## Ni2Al3 intermetallic [P-3m1, no. 164], vacancy-assisted Ru migration, occupying the Al lattice site, associated with a missing Al atom
PBEsol on r2SCAN geometries results
m_Ru at the TS: 0 μB